Calculated properties

With rev-vdW-DF2, we obtain for a neutral Ga vacancy defect (10-fold site) in CaPdGa11 [P-1] (26-atom cell) a density of states within about 0.4 eV of the Fermi level of 0.355 states/eV per atom.